Relaxed structures from a DFT study of these cases:
- W on Ga's site with added H near the interface of amorphous SiO2 on amorphous InGaZnO4
- W on Ga's site near the interface of amorphous SiO2 on amorphous InGaZnO4

They can include metastable forms and reference structures, such as a clean host or a free molecule. Learned potentials proposed many of the starting structures, and made any amorphous part.

A periodic cell (Ga19HIn20O150Si35WZn20, charge +2), relaxed in r2SCAN:
246
Lattice="11 0 0 0 11 0 0 0 26.3236" pbc="T T T"
Si 9.253 10.16 0.104
O 7.556 10.034 0.197
O 6.655 1.952 0.423
O 4.558 10.352 0.356
O 9.693 0.614 0.515
O 1.513 7.528 0.537
O 4.574 3.813 0.605
Zn 0.445 5.84 0.571
Ga 6.212 0.222 0.749
Zn 8.759 2.209 0.678
O 2.031 2.603 0.773
In 5.364 5.856 0.903
O 1.866 10.492 0.85
O 9.557 6.046 1.093
O 9.953 9.092 1.144
O 6.707 7.456 1.153
Ga 0.814 8.883 1.853
Zn 2.949 3.987 1.966
In 8.673 7.616 2.006
In 1.717 1.137 2.228
O 9.019 3.317 2.226
O 1.032 4.869 2.253
Zn 4.436 9.604 2.463
O 6.016 10.969 2.536
O 4.264 5.565 2.673
O 2.515 8.605 2.81
Ga 10.619 3.796 2.929
O 5.986 3.042 3.167
O 10.803 7.656 3.159
O 0.567 10.415 3.224
O 3.384 0.085 3.301
O 3.12 2.671 3.416
O 0.444 2.247 3.521
Zn 7.841 2.704 3.589
Zn 3.534 7.152 3.632
O 8.108 8.689 3.743
Ga 5.538 4.702 3.765
In 4.963 1.383 3.935
Zn 0.71 6.09 3.884
Zn 7.371 10.477 3.862
O 6.981 5.878 3.976
O 4.958 8.466 4.056
Ga 2.141 9.977 4.126
O 8.511 0.985 4.317
O 10.233 4.775 4.539
Zn 6.626 7.671 4.672
In 10.566 0.772 4.772
O 2.336 6.318 4.936
In 9.918 8.409 4.903
Ga 2.459 2.335 5.103
O 6.123 0.101 5.295
O 4.721 4.76 5.416
O 1.659 0.706 5.453
O 7.328 3.373 5.522
In 8.269 5.286 5.532
O 2.537 9.176 5.69
Zn 4.925 9.544 5.749
O 4.172 2.024 5.869
O 10.354 10.056 5.99
O 1.803 3.691 6.23
Ga 3.076 5.082 6.192
O 0.176 7.221 6.206
O 8.529 7.385 6.217
Zn 10.783 3.805 6.272
In 7.841 1.437 6.403
O 9.985 2.029 6.432
Ga 1.929 7.659 6.508
Ga 5.614 3.646 6.634
O 6.052 8.119 6.717
O 9.448 4.989 7.283
In 1.952 10.645 7.275
O 6.611 5.149 7.431
O 3.198 6.544 7.363
O 4.196 10.273 7.402
Ga 4.626 1.084 7.557
O 6.13 2.123 7.565
Ga 10.1 6.773 7.65
Ga 7.603 8.624 7.609
O 7.992 10.646 7.686
Zn 5.264 6.629 7.765
O 3.962 4.07 7.866
Zn 9.974 10.041 7.904
O 1.754 8.687 8.233
O 2.885 1.331 8.294
Zn 10.315 1.858 8.446
Ga 2.426 3.108 8.4
Ga 7.925 4.279 8.524
O 0.344 0.191 8.558
O 9.244 8.223 8.569
O 8.454 2.465 8.699
O 0.618 3.348 8.681
O 0.51 6.209 8.81
Ga 7.096 0.045 9.337
In 2.43 6.916 9.424
O 6.876 9.123 9.424
In 4.597 9.503 9.374
O 5.3 0.503 9.496
O 4.573 7.474 9.473
Ga 10.873 4.712 9.665
Zn 4.799 4.116 9.767
O 9.065 5.06 9.829
O 6.664 4.155 10.015
Zn 1.026 9.489 9.963
O 3.186 3.053 10.226
O 2.917 10.038 10.555
In 3.101 1.058 10.717
O 3.595 5.561 10.707
O 10.303 9.964 10.682
In 8.559 8.738 10.762
O 7.904 0.369 10.933
In 7.779 2.528 10.882
O 9.858 2.269 11.149
O 1.538 7.881 11.134
Ga 8.024 5.569 11.31
Ga 4.92 6.726 11.334
O 0.588 4.774 11.354
O 6.706 6.78 11.363
Ga 10.602 0.626 11.502
Zn 2.448 4.178 11.61
O 1.299 1.296 11.794
O 9.272 7 11.762
O 6.083 2.325 12.175
O 4.669 8.459 12.203
O 8.21 4.12 12.434
In 0.351 6.675 12.384
Zn 10.315 3.646 12.495
O 3.718 1.153 12.782
In 2.603 8.857 12.82
O 7.753 9.171 12.815
Zn 8.089 0.192 12.958
O 4.568 5.819 13.217
O 10.042 10.942 13.193
Si 5.226 1.469 13.253
O 5.981 10.941 13.283
O 2.562 4.053 13.509
O 2.177 6.745 13.519
W 5.869 9.095 13.533
Zn 8.861 7.741 13.605
O 10.377 5.345 13.684
O 10.701 8.339 13.657
In 1.874 1.663 13.839
H 5.34 5.643 13.835
O 1.452 10.298 13.895
O 10.908 2.552 14.048
Si 3.103 5.502 14.015
O 8.309 1.764 14.146
In 6.979 3.432 14.06
Si 10.893 9.882 14.106
O 4.139 9.25 14.507
O 5.39 2.239 14.631
O 6.535 7.771 14.648
O 6.38 5.203 14.898
Si 9.609 2.314 14.968
Si 9.813 5.265 15.161
O 8.656 6.487 15.27
O 9.026 3.838 15.387
O 3.423 5.619 15.59
Si 7.018 6.489 15.568
O 10.251 9.953 15.597
O 2.296 1.801 15.788
Si 4.193 9.656 16.129
O 10.966 5.472 16.221
O 5.469 10.634 16.244
O 9.919 1.456 16.282
O 2.852 10.36 16.648
O 7.959 10.755 16.667
Si 9.561 10.92 16.695
O 4.481 3.729 17.038
O 4.52 8.328 16.959
Si 2.555 0.924 17.088
Si 3.55 5.036 17.098
O 6.668 6.788 17.093
Si 6.545 0.205 17.312
O 6.37 1.811 17.44
O 2.054 4.782 17.674
Si 0.537 5.348 17.72
Si 5.333 7.306 17.906
O 3.841 1.393 17.972
Si 4.993 2.517 17.966
O 1.318 0.994 18.119
O 4.328 6.064 18.094
O 10.124 10.596 18.161
O 0.486 6.859 18.3
O 10.562 4.375 18.555
O 6.362 10.542 18.775
Si 0.048 0.624 19.02
O 10.109 1.905 19.331
O 5.86 8.01 19.265
O 5.306 3.086 19.448
O 2.503 7.956 19.615
Si 10.339 3.412 19.837
Si 1.029 7.293 19.751
Si 5.808 9.531 19.9
O 4.245 9.792 20.237
O 0.512 10.962 20.401
O 3.103 4.126 20.453
O 0.074 8.365 20.494
O 1.139 5.951 20.632
Si 4.667 3.847 20.707
O 9.073 3.937 20.713
O 0.664 3.4 20.76
O 5.358 5.297 20.946
Si 3.264 8.675 20.858
Si 1.716 4.543 21.149
Si 0.607 9.661 21.333
O 6.583 9.718 21.297
O 4.037 7.542 21.72
O 2.145 9.389 21.776
O 4.845 2.969 22.049
Si 5.035 6.348 22.132
Si 8.754 3.923 22.298
O 6.448 6.994 22.527
O 7.433 3.054 22.6
O 1.895 4.713 22.738
O 10.761 9.888 22.669
Si 6.658 10.361 22.802
O 5.98 0.824 22.882
O 8.533 5.422 22.922
O 8.888 8.067 22.855
Si 6.003 2.421 23.028
O 10.076 3.389 23.057
O 8.245 10.616 23.057
Si 7.881 6.872 23.222
O 4.369 5.524 23.388
Si 9.383 9.529 23.386
Si 2.895 5.072 23.937
O 6.006 9.423 23.935
O 5.643 2.868 24.549
Si 10.501 3.449 24.619
O 2.36 6.384 24.748
O 7.654 6.914 24.845
O 0.671 2.36 24.854
O 2.905 3.728 24.854
O 9.634 9.544 24.98
O 2.771 9.149 25.146
O 2.927 0.966 25.24
O 10.856 4.947 25.2
O 9.077 3.202 25.398
Si 2.164 2.414 25.482
In 6.276 8.418 25.649
Si 2.724 7.62 25.736
In 8.682 5.283 25.751
Si 3.013 10.519 26.004
Si 5.86 3.25 26.101
O 4.292 7.363 26.216
O 6.798 4.59 26.284

A periodic cell (Ga19HIn20O150Si35WZn20, charge +2), relaxed in r2SCAN:
246
Lattice="11 0 0 0 11 0 0 0 26.3236" pbc="T T T"
Si 9.332 10.12 0.11
O 4.727 10.3 0.137
O 7.637 9.997 0.177
O 6.732 1.924 0.434
O 9.777 0.577 0.511
O 1.561 7.5 0.518
Zn 8.855 2.176 0.619
O 4.648 3.779 0.602
Zn 0.477 5.811 0.556
Ga 6.288 0.183 0.72
O 2.153 2.531 0.741
O 2.062 10.429 0.832
In 5.408 5.829 0.917
O 9.576 6.049 1.003
O 6.639 7.506 1.162
O 10.018 9.057 1.163
In 8.637 7.594 1.878
Ga 0.924 8.777 1.861
Zn 3.032 3.907 1.963
In 1.9 1.041 2.194
O 9.1 3.323 2.155
O 1.117 4.792 2.19
O 6.067 10.839 2.493
Zn 4.627 9.426 2.626
O 4.323 5.466 2.691
Ga 10.737 3.683 2.85
O 2.732 8.494 2.812
O 10.998 7.546 3.102
O 6.023 2.915 3.167
O 0.72 10.276 3.182
O 3.521 10.974 3.326
O 0.503 2.095 3.357
O 3.177 2.571 3.434
Zn 7.883 2.599 3.415
O 8.175 8.58 3.648
Zn 3.69 7.045 3.735
Ga 5.591 4.584 3.776
Zn 0.867 5.981 3.848
Zn 7.486 10.355 3.774
O 7.048 5.711 3.906
In 5.058 1.262 3.982
O 8.573 0.936 4.135
Ga 2.276 9.858 4.115
O 5.149 8.297 4.235
O 10.418 4.622 4.489
In 10.639 0.667 4.622
Zn 6.869 7.49 4.822
In 9.985 8.262 4.774
O 2.436 6.208 4.98
Ga 2.54 2.227 5.137
In 8.458 5.023 5.344
O 6.282 10.966 5.257
O 1.699 0.596 5.426
O 4.803 4.615 5.442
O 7.361 3.248 5.564
O 2.635 9.083 5.7
O 10.042 10.025 5.775
O 4.224 1.863 5.897
O 8.647 7.025 5.889
Zn 5.11 9.429 5.88
In 7.943 1.245 6.239
O 0.234 7.201 6.162
O 10.092 1.936 6.273
O 1.888 3.595 6.255
Zn 10.894 3.72 6.273
Ga 3.189 4.986 6.266
Ga 1.99 7.564 6.505
Ga 5.72 3.577 6.715
O 6.235 8.053 6.901
O 9.485 4.834 7.296
In 2.089 10.553 7.255
O 3.232 6.465 7.421
O 6.223 1.897 7.495
Ga 10.002 6.722 7.485
O 4.304 10.195 7.501
Ga 4.604 1.027 7.627
O 6.584 5.013 7.653
Zn 9.955 9.977 7.694
O 4.042 3.969 7.883
O 7.926 10.727 7.869
Zn 5.346 6.619 7.974
Ga 7.477 8.861 7.978
O 1.732 8.653 8.202
O 2.858 1.294 8.319
Zn 10.468 1.75 8.259
O 9.216 8.244 8.325
O 0.367 0.043 8.398
O 8.608 2.262 8.506
Ga 2.483 3.091 8.47
Ga 7.976 4.063 8.529
O 0.649 3.303 8.748
O 0.38 6.219 8.771
Ga 7.109 1.147 9.174
In 2.323 6.965 9.406
O 4.464 7.585 9.525
O 5.256 0.656 9.579
Ga 10.787 4.709 9.617
In 4.796 9.606 9.602
O 6.852 8.927 9.727
O 6.647 3.211 9.75
Zn 4.957 4.161 9.9
O 8.937 4.912 9.91
Zn 1.025 9.629 9.893
O 3.256 3.108 10.267
O 3.402 5.636 10.693
O 2.949 10.116 10.65
In 3.217 1.133 10.805
O 6.236 5.812 10.813
O 10.39 10.234 10.758
O 7.804 0.55 10.93
In 8.513 9.366 10.872
O 1.428 8.025 11.082
O 9.847 2.471 11.309
O 0.485 4.931 11.327
Ga 7.987 5.769 11.306
Ga 4.769 6.758 11.306
In 7.804 2.694 11.376
Ga 10.67 0.862 11.611
Zn 2.327 4.226 11.552
O 9.007 7.262 11.707
O 1.356 1.549 11.82
O 4.697 8.474 12.2
In 0.249 6.853 12.316
O 5.99 2.568 12.431
Zn 10.331 3.879 12.588
O 8.112 4.418 12.602
In 2.592 8.969 12.734
O 3.703 1.255 12.912
O 7.786 9.402 12.934
Zn 8.07 0.357 13.105
O 4.485 5.888 13.22
O 5.964 0.082 13.338
O 10.039 0.153 13.265
Si 5.183 1.581 13.441
O 2.469 4.132 13.477
O 2.089 6.829 13.468
Zn 8.803 7.875 13.633
O 10.624 8.497 13.596
W 5.853 9.221 13.565
O 10.309 5.576 13.703
O 1.441 10.401 13.831
In 1.877 1.892 13.882
H 5.235 5.774 13.862
Si 2.998 5.59 13.988
O 10.894 2.753 14.118
Si 10.892 10.018 14.096
O 8.28 1.992 14.159
In 6.867 3.596 14.265
O 4.087 9.341 14.464
O 6.547 7.873 14.615
O 5.354 2.284 14.851
Si 9.59 2.49 15.015
O 6.28 5.364 15.033
Si 9.79 5.435 15.201
O 8.624 6.631 15.345
O 9.009 4.007 15.455
O 3.328 5.657 15.566
Si 6.991 6.646 15.629
O 10.289 10.068 15.607
O 2.235 1.962 15.844
Si 4.137 9.751 16.091
O 10.981 5.608 16.223
O 5.441 10.688 16.245
O 9.866 1.57 16.291
O 2.811 10.492 16.592
O 7.943 10.823 16.609
Si 9.545 0.018 16.685
O 4.41 8.42 16.94
O 4.49 3.809 17.046
Si 2.525 1.036 17.103
Si 3.522 5.089 17.075
O 6.633 7.01 17.13
Si 6.536 0.26 17.292
O 6.372 1.866 17.434
O 2.04 4.8 17.675
Si 0.55 5.432 17.723
Si 5.242 7.428 17.906
O 3.829 1.476 17.975
Si 4.999 2.583 17.96
O 4.286 6.147 18.048
O 1.299 1.062 18.149
O 10.076 10.702 18.163
O 0.581 6.939 18.308
O 10.532 4.49 18.544
O 6.38 10.591 18.753
Si 0.012 0.709 19.035
O 10.082 2.004 19.328
O 5.752 8.101 19.282
O 5.356 3.134 19.439
O 2.588 8.068 19.637
Si 10.325 3.514 19.824
Si 1.132 7.361 19.759
Si 5.825 9.619 19.912
O 4.292 9.935 20.334
O 0.458 0.026 20.412
O 3.122 4.058 20.435
O 0.144 8.405 20.497
O 1.279 6.01 20.62
O 0.663 3.48 20.716
Si 4.697 3.873 20.7
O 9.089 4.058 20.733
O 5.298 5.367 20.9
Si 3.315 8.786 20.907
Si 1.765 4.563 21.125
Si 0.624 9.721 21.333
O 6.683 9.766 21.262
O 4.075 7.641 21.77
O 2.166 9.499 21.785
O 4.928 3.017 22.047
Si 5.044 6.399 22.119
Si 8.805 3.951 22.323
O 6.501 6.969 22.473
O 7.506 3.045 22.592
O 1.938 4.692 22.717
O 10.777 9.904 22.67
Si 6.705 10.367 22.791
O 6.027 0.834 22.866
O 8.92 8.057 22.874
Si 6.07 2.429 23.023
O 10.151 3.401 23.025
O 8.559 5.412 23.052
O 8.281 10.612 23.116
Si 7.885 6.891 23.257
O 4.395 5.553 23.369
Si 9.421 9.517 23.411
Si 2.935 5.054 23.919
O 6.028 9.383 23.858
O 5.731 2.864 24.551
Si 10.574 3.426 24.592
O 2.365 6.348 24.73
O 0.742 2.338 24.834
O 2.978 3.699 24.821
O 7.617 6.945 24.868
O 9.729 9.503 24.99
O 2.831 9.098 25.088
O 2.995 0.924 25.167
O 10.916 4.918 25.183
O 9.136 3.168 25.341
Si 2.247 2.372 25.446
In 6.197 8.462 25.64
In 8.722 5.263 25.655
Si 2.758 7.582 25.705
Si 3.138 10.474 25.925
Si 5.942 3.228 26.109
O 4.314 7.295 26.182
O 6.873 4.57 26.308

A periodic cell (Ga19HIn20O150Si35WZn20, charge +3, net moment 1 μB), relaxed in r2SCAN:
246
Lattice="11 0 0 0 11 0 0 0 26.3236" pbc="T T T"
O 6.911 4.574 0.023
Si 9.387 10.134 0.088
O 4.77 10.318 0.103
O 7.692 9.996 0.187
O 9.843 0.596 0.449
O 6.767 1.928 0.453
Zn 8.906 2.178 0.516
Zn 0.5 5.855 0.48
O 1.604 7.528 0.5
O 4.671 3.783 0.597
Ga 6.333 0.177 0.716
O 2.165 2.522 0.706
O 2.122 10.417 0.815
In 5.424 5.839 0.901
O 9.6 6.11 0.927
O 6.597 7.559 1.171
O 10.076 9.102 1.169
In 8.624 7.659 1.74
Ga 0.997 8.817 1.826
Zn 3.063 3.902 1.919
O 9.165 3.37 2.027
O 1.166 4.814 2.107
In 1.978 1.043 2.169
O 6.116 10.818 2.495
Zn 4.681 9.42 2.648
O 4.358 5.479 2.687
Ga 10.791 3.702 2.751
O 2.834 8.518 2.82
O 0.12 7.575 3.067
O 0.805 10.313 3.146
Zn 7.91 2.632 3.214
O 6.048 2.921 3.156
O 0.55 2.124 3.279
O 3.214 2.586 3.417
O 3.576 10.984 3.351
O 8.21 8.585 3.555
Zn 0.961 5.986 3.748
Zn 3.742 7.05 3.741
Ga 5.61 4.586 3.77
O 7.104 5.675 3.814
Zn 7.586 10.387 3.767
In 5.124 1.251 3.962
O 8.596 1.036 4.052
Ga 2.323 9.871 4.133
O 5.211 8.286 4.313
O 10.472 4.636 4.407
In 10.681 0.708 4.509
Zn 6.931 7.458 4.65
In 10.001 8.216 4.679
O 2.473 6.205 4.95
Ga 2.595 2.223 5.126
In 8.533 5.031 5.259
O 6.377 10.983 5.27
O 1.721 0.617 5.448
O 7.382 3.331 5.546
O 4.859 4.692 5.464
O 9.933 10.054 5.53
O 2.543 9.092 5.731
O 8.601 7.037 5.844
O 4.302 1.891 5.851
Zn 5.3 9.386 5.939
O 0.196 7.162 6.09
In 7.98 1.354 6.165
O 10.163 1.949 6.199
Zn 10.961 3.744 6.163
O 1.947 3.585 6.266
Ga 3.216 5.011 6.278
Ga 1.94 7.535 6.448
Ga 5.792 3.625 6.684
O 6.301 8.114 7.186
O 9.549 4.837 7.253
In 2.105 10.575 7.325
Ga 10 6.711 7.43
O 4.321 10.194 7.433
Zn 9.883 10.258 7.376
Ga 4.715 1.018 7.523
O 6.293 1.973 7.481
O 3.002 6.408 7.462
O 6.647 4.931 7.81
O 7.985 10.781 7.836
O 4.114 3.975 7.902
Ga 7.64 8.936 8.105
Zn 10.617 1.845 8.197
O 9.424 8.359 8.248
O 1.617 8.67 8.182
O 2.999 1.312 8.308
Zn 5.704 6.605 8.32
O 0.296 0.047 8.357
O 8.74 2.271 8.393
Ga 2.562 3.086 8.506
Ga 8.095 4.005 8.591
O 0.742 3.368 8.844
O 0.282 6.349 8.846
Ga 7.318 1.199 9.18
O 5.511 0.551 9.437
In 2.299 7.057 9.392
Zn 0.089 9.047 9.385
In 4.907 9.509 9.431
O 4.432 7.524 9.554
Zn 5.195 4.033 9.659
Ga 10.804 4.787 9.653
O 6.939 8.887 9.819
O 6.853 3.05 9.891
O 8.946 5.001 9.92
O 3.401 3.145 10.296
O 6.091 5.721 10.517
O 3.348 10.277 10.648
In 3.97 1.234 10.784
O 8.074 0.543 10.88
O 3.039 5.809 10.868
O 10.322 10.038 10.883
O 1.231 8.142 11.032
Ga 7.818 5.711 11.25
Ga 4.637 6.513 11.335
In 8.331 9.405 11.251
O 9.674 2.592 11.41
O 0.484 4.965 11.376
Zn 2.328 4.157 11.537
Ga 10.157 0.821 11.592
O 1.013 1.113 11.817
In 7.63 2.499 11.809
O 8.701 7.245 11.785
In 1.633 10.091 11.77
O 5.599 1.96 12.108
O 4.939 8.198 12.21
In 0.294 6.872 12.392
Zn 10.464 3.851 12.624
O 7.545 4.486 12.624
O 3.438 1.036 12.973
O 4.543 5.464 13.137
O 7.497 9.299 13.268
O 9.669 10.935 13.312
Si 4.94 1.369 13.495
O 2.339 3.98 13.472
O 2.166 6.645 13.643
O 10.185 5.548 13.658
Zn 8.598 7.678 13.722
O 10.45 8.365 13.654
W 5.563 8.948 13.673
O 5.708 10.922 13.751
In 1.636 1.639 13.911
O 1.202 10.319 13.852
Si 3.132 5.293 13.994
Zn 7.763 0.124 14.127
O 8.067 2.046 14.052
O 10.745 2.604 14.085
In 6.058 4.159 14.06
Si 10.664 9.904 14.137
H 2.401 7.417 14.186
O 5.142 2.449 14.635
O 6.382 7.562 14.691
O 3.981 8.981 14.803
Si 9.373 2.505 14.952
Si 9.765 5.416 15.219
O 8.611 6.611 15.447
O 9.048 4.002 15.491
O 3.476 5.458 15.552
O 10.177 9.977 15.684
O 2.213 1.771 15.829
O 6.424 5.118 15.761
Si 6.982 6.578 15.867
O 0.037 5.645 16.147
O 9.642 1.512 16.188
Si 3.971 9.544 16.346
O 5.276 10.507 16.356
O 7.779 10.766 16.388
O 2.634 10.324 16.744
Si 9.396 10.991 16.673
O 4.354 3.586 17.1
Si 3.585 4.98 17.114
Si 2.39 0.904 17.153
Si 6.426 0.088 17.314
O 6.703 7.249 17.285
O 4.276 8.355 17.363
O 6.219 1.671 17.496
O 2.064 4.872 17.663
Si 0.562 5.474 17.673
O 1.081 1.009 18.088
O 3.671 1.322 18.083
Si 4.87 2.409 18.056
O 4.472 5.956 18.062
Si 5.288 7.344 18.106
O 9.788 10.764 18.197
O 0.578 6.974 18.276
O 10.536 4.524 18.479
O 6.495 10.335 18.728
Si 10.818 0.734 19.035
O 9.959 2.075 19.309
O 5.28 3.016 19.496
O 5.776 7.93 19.535
O 2.597 8.033 19.649
Si 1.124 7.362 19.743
Si 10.284 3.581 19.778
Si 5.888 9.507 19.987
O 4.353 9.895 20.334
O 0.284 0.044 20.399
O 3.086 4.042 20.437
O 0.141 8.418 20.465
O 1.234 6.003 20.596
O 0.626 3.483 20.663
Si 4.655 3.845 20.726
O 9.079 4.174 20.7
O 5.256 5.346 20.896
Si 3.312 8.794 20.899
Si 1.723 4.558 21.109
Si 0.59 9.745 21.297
O 6.754 9.788 21.301
O 2.157 9.594 21.692
O 4.017 7.644 21.811
O 4.891 3.026 22.096
Si 5.008 6.398 22.106
Si 8.796 4.003 22.286
O 7.495 3.092 22.531
O 6.467 6.97 22.461
O 1.903 4.69 22.703
O 10.793 9.871 22.671
Si 6.746 10.404 22.819
O 6.063 0.865 22.872
O 8.882 8.076 22.87
Si 6.084 2.459 23.022
O 10.153 3.438 22.96
O 8.544 5.437 23.073
O 8.316 10.642 23.176
Si 7.847 6.912 23.255
O 4.373 5.548 23.359
Si 9.435 9.512 23.417
Si 2.914 5.052 23.896
O 6.039 9.415 23.859
Si 10.583 3.438 24.525
O 5.789 2.888 24.561
O 2.346 6.349 24.714
O 0.745 2.346 24.785
O 2.98 3.701 24.802
O 7.58 6.959 24.87
O 2.875 9.103 25.05
O 9.768 9.46 24.992
O 3.003 0.922 25.134
O 10.921 4.919 25.143
O 9.129 3.177 25.25
Si 2.248 2.369 25.409
In 8.732 5.267 25.604
In 6.17 8.481 25.624
Si 2.78 7.587 25.666
Si 3.178 10.477 25.889
Si 5.978 3.236 26.121
O 4.331 7.279 26.134

A periodic cell (Ga19HIn20O150Si35WZn20, charge -2), relaxed in r2SCAN:
246
Lattice="11 0 0 0 11 0 0 0 26.3236" pbc="T T T"
O 7.644 9.967 0.095
Si 9.338 10.062 0.072
O 4.676 10.307 0.115
O 9.793 0.531 0.414
O 6.715 1.867 0.375
O 1.535 7.469 0.49
Zn 8.821 2.089 0.616
O 4.588 3.694 0.592
Zn 0.501 5.764 0.554
Ga 6.268 0.124 0.678
O 2.066 2.481 0.705
O 2.014 10.41 0.783
In 5.366 5.794 0.973
O 9.629 5.968 1.084
O 6.695 7.417 1.126
O 9.999 9.004 1.128
Ga 0.898 8.731 1.877
Zn 2.969 3.863 1.969
In 8.674 7.524 1.951
O 9.023 3.296 2.09
In 1.864 1 2.186
O 1.09 4.742 2.167
O 6.069 10.782 2.443
Zn 4.606 9.373 2.587
O 4.228 5.403 2.684
Ga 10.67 3.65 2.798
O 2.667 8.46 2.781
O 5.974 2.887 3.092
O 10.937 7.511 3.09
O 0.697 10.251 3.142
O 0.402 2.04 3.26
O 3.515 10.921 3.268
O 3.104 2.505 3.405
Zn 7.841 2.578 3.423
Zn 3.627 7.014 3.716
O 8.145 8.551 3.671
Ga 5.542 4.543 3.752
Zn 7.468 10.325 3.752
In 5.043 1.221 3.933
O 6.998 5.681 3.851
Zn 0.798 5.934 3.857
O 8.562 0.898 4.098
Ga 2.25 9.849 4.104
O 5.108 8.244 4.17
O 10.356 4.577 4.432
In 10.626 0.629 4.599
Zn 6.819 7.444 4.811
In 9.943 8.208 4.81
O 2.392 6.155 4.944
Ga 2.538 2.187 5.148
O 6.251 10.925 5.208
In 8.397 4.99 5.316
O 1.711 0.538 5.37
O 4.762 4.594 5.42
O 7.318 3.186 5.48
O 2.61 9.017 5.653
O 4.253 1.881 5.841
Zn 5.076 9.385 5.81
O 10.123 9.975 5.771
O 8.582 6.985 5.896
O 0.19 7.053 6.112
In 7.933 1.198 6.218
O 10.089 1.899 6.234
O 1.837 3.562 6.215
Zn 10.852 3.694 6.225
Ga 3.138 4.941 6.246
Ga 1.934 7.512 6.468
Ga 5.672 3.507 6.659
O 6.176 7.997 6.849
O 9.429 4.763 7.244
In 2.054 10.482 7.257
O 6.205 1.846 7.447
O 3.199 6.416 7.383
O 4.277 10.166 7.406
Ga 9.985 6.631 7.492
Ga 4.573 0.995 7.598
O 6.556 4.94 7.591
Zn 9.939 9.925 7.691
O 7.928 10.664 7.805
O 4.001 3.918 7.883
Zn 5.293 6.545 7.915
Ga 7.467 8.792 7.894
O 2.814 1.291 8.145
O 1.634 8.56 8.095
Zn 10.454 1.709 8.226
O 9.202 8.177 8.298
O 0.341 0.006 8.373
O 8.586 2.22 8.441
Ga 2.445 3.035 8.502
Ga 7.957 4.019 8.482
O 0.352 6.063 8.721
O 0.621 3.226 8.824
Ga 7.064 1.144 9.144
In 2.253 6.908 9.368
O 5.228 0.615 9.514
O 4.417 7.498 9.493
In 4.769 9.54 9.459
O 6.821 8.89 9.63
O 6.617 3.132 9.704
Ga 10.756 4.633 9.699
Zn 4.909 4.053 9.833
O 8.893 4.874 9.885
Zn 0.984 9.586 9.922
O 2.896 10.146 10.226
O 3.23 2.991 10.285
O 3.328 5.526 10.661
O 6.209 5.654 10.742
O 10.35 10.291 10.729
In 8.484 9.394 10.767
O 7.76 0.587 10.87
In 3.204 1.025 10.893
O 1.278 7.915 10.906
Ga 4.734 6.598 11.205
O 9.807 2.535 11.319
Ga 7.957 5.791 11.258
In 7.748 2.711 11.364
O 0.419 4.916 11.423
Ga 10.615 0.913 11.584
Zn 2.259 4.129 11.557
O 8.955 7.291 11.636
O 1.332 1.498 11.856
O 5.272 8.202 12.067
In 0.295 6.911 12.369
O 5.976 2.551 12.502
O 8.085 4.438 12.59
Zn 10.182 3.982 12.66
O 7.737 9.49 12.782
O 3.681 1.262 12.997
In 2.65 9.26 13.045
Zn 7.936 0.427 13.059
O 9.914 0.24 13.224
O 4.449 5.822 13.206
W 5.895 9.128 13.432
O 5.947 0.101 13.537
Si 5.17 1.569 13.547
O 2.49 4.03 13.484
Zn 8.806 7.961 13.543
O 10.646 8.64 13.527
O 1.994 6.679 13.569
O 10.056 5.81 13.811
In 1.804 1.883 13.948
H 5.193 5.866 13.859
Si 2.975 5.498 13.995
O 10.835 2.826 14.13
Si 10.747 10.151 14.12
O 8.212 2.029 14.228
O 1.229 10.745 14.248
In 6.821 3.682 14.276
O 7.041 7.955 14.572
O 5.321 2.373 14.921
O 4.418 9.125 14.875
Si 9.546 2.505 15.035
O 6.346 5.504 15.047
Si 9.754 5.463 15.347
O 9.002 4.001 15.534
O 9.912 10.008 15.523
O 3.374 5.604 15.571
Si 7.082 6.764 15.699
O 2.305 2.213 15.893
O 8.677 6.527 15.945
O 0.118 5.445 16.188
O 9.89 1.537 16.277
Si 4.254 9.835 16.301
O 2.931 10.718 16.545
O 5.582 10.744 16.454
Si 9.573 0.003 16.733
Si 2.641 1.232 17.086
O 4.699 3.947 17.113
Si 3.605 5.125 17.086
O 6.453 7.274 17.078
O 8.034 10.844 17.11
O 4.25 8.737 17.481
Si 6.581 0.322 17.558
O 6.504 1.942 17.599
O 2.153 4.749 17.724
Si 0.642 5.32 17.697
O 3.936 1.628 17.998
Si 5.127 2.697 18.019
Si 5.18 7.556 18.032
O 10.439 10.62 18.034
O 4.253 6.245 18.075
O 1.465 1.25 18.201
O 0.609 6.831 18.307
O 10.636 4.358 18.524
Si 0.209 0.676 18.984
O 6.243 10.702 19.014
O 10.154 1.864 19.331
O 5.801 8.078 19.45
O 5.419 3.223 19.52
Si 10.384 3.389 19.796
Si 1.076 7.282 19.777
O 2.554 7.949 19.766
Si 5.767 9.595 20.075
O 0.673 10.95 20.338
O 3.131 4.16 20.442
O 0.081 8.37 20.45
O 4.228 9.839 20.535
O 9.099 3.904 20.643
O 0.702 3.383 20.732
O 1.121 5.946 20.678
Si 4.691 3.917 20.756
O 5.343 5.377 21.015
Si 3.245 8.674 21.049
Si 1.736 4.534 21.146
Si 0.586 9.671 21.301
O 6.665 9.726 21.396
O 3.994 7.544 21.925
O 2.055 9.342 21.908
O 4.845 2.999 22.071
Si 8.769 3.926 22.23
Si 5.037 6.365 22.256
O 7.439 3.066 22.535
O 10.629 9.995 22.528
O 6.445 7.011 22.637
O 1.935 4.658 22.727
O 8.555 5.448 22.756
O 8.878 8.085 22.829
O 5.981 0.842 22.87
Si 6.647 10.37 22.896
Si 6.022 2.436 23.026
O 10.084 3.385 22.991
Si 7.924 6.854 23.238
O 8.211 10.625 23.253
Si 9.378 9.528 23.403
O 4.399 5.462 23.459
Si 2.907 5.009 23.957
O 5.929 9.417 23.951
O 5.701 2.867 24.543
Si 10.518 3.398 24.562
O 2.335 6.33 24.708
O 0.693 2.305 24.756
O 2.923 3.649 24.827
O 7.761 6.847 24.854
O 9.794 9.454 24.948
O 2.933 0.884 25.105
O 2.808 9.065 25.06
O 10.877 4.878 25.157
O 9.094 3.114 25.32
Si 2.178 2.318 25.427
In 6.235 8.366 25.649
Si 2.742 7.559 25.7
In 8.703 5.176 25.813
Si 3.103 10.449 25.902
Si 5.894 3.182 26.122
O 4.293 7.255 26.168
O 6.812 4.529 26.311
